Calculated properties

Formula & Space group & Method & Result \\
\hline
Y8GaTe4Se3 & R-3m & r2SCAN+rVV10 & nearest neighbours (Y–Ga) 2.82 Å; nearest neighbours (Y–Se) 2.86 Å; nearest neighbours (Y–Te) 3.10 Å \\
Mg6Rh2Cu & P-3m1 & r2SCAN & mean Bader basin volume (Mg) 6.5 Å³; mean Bader basin volume (Rh) 43.4 Å³; mean Bader basin volume (Cu) 23.6 Å³ \\
VCo6Ga5 & Cmmm, #65 & r2SCAN & plasma frequency 2.47 eV; rms Fermi velocity 2.80 ×10⁵ m/s; resistivity times mean free path 24.3 ×10⁻¹⁶ Ω m²; lowest plasma frequency 2.29 eV; highest plasma frequency 2.67 eV; resistivity times mean free path along best axis 19.5 ×10⁻¹⁶ Ω m² \\
KSb3O4Br2 & Amm2, #38 & r2SCAN & volume 19.6 Å³/atom \\